First-principles data

Within DFT (LDA), Ge4Se3S (Pm) (remark: doubtful: it includes the strain energy of another functional's geometry) is found to have an energy of mixing ΔE_mix (reference states: GeSe and GeS, both in space group Pnma) of 5.159 meV per atom. Ge2SeS (Pmc21) was studied in DFT-r2SCAN (remark: doubtful: it includes the strain energy of another functional's geometry), where its energy of mixing ΔE_mix (reference states: GeSe and GeS, both in space group Pnma) equals 5.588 meV per atom.